Calculated properties

r2SCAN+rVV10 gives orthorhombic La4C2Cl5 [#71] an interband part of Im ε(ω) at a photon energy of 3 eV of 3.6 and an interband part of Im ε(ω) at a photon energy of 5 eV of 1.9.